{"compound": "a-InGaZnO4 (low density, 5.24 g/cc)", "system": "O atom (bonded to 3 In and 1 Zn; 2.85 Å from the defect) at an O vacancy (charge 0; the missing O was bonded to 2 In and 2 Zn; nearest metals In at 1.5 Å, Zn at 2.3 Å, In at 2.3 Å, Zn at 3.3 Å and Ga at 3.4 Å)", "method": "LAK on r²SCAN geometries", "remark": "such values missed their lab check; a learned potential made the glass", "¹⁷O quadrupole coupling C_Q (eQV_zz/h) [MHz]": 2.33}